TiN, same cell size and shape as ZrN / MACE-MPA-0 (machine-learned potential) / bulk modulus B 93 GPa; vs observed: unstrained TiN (rock-salt, Fm-3m): bulk modulus = 318 GPa
Ge3Sn3Si2 [Cm, #8], under an applied pressure of 3 GPa / DFT-PBE / distance from Sn to its farthest first-shell neighbor 2.840 angstrom / ΔV/V -5.336 %